Calculated properties

We ran SevenNet-0 (machine-learned potential) on Hf$_{V}$ in L12 VIr$_3$ (1 in 8) and found that its energy of substitution is -1.2 eV.